First-principles data

Formula, Symmetry, Functional, Result
CrPd₉Sn₂, P4/mmm, r²SCAN, average net Bader charge per Cr atom 1.02 e; average net Bader charge per Pd atom -0.31 e; average net Bader charge per Sn atom 0.88 e
Ba₂Ge₄Ni₅, C2/m, r²SCAN, bulk elastic modulus 69 GPa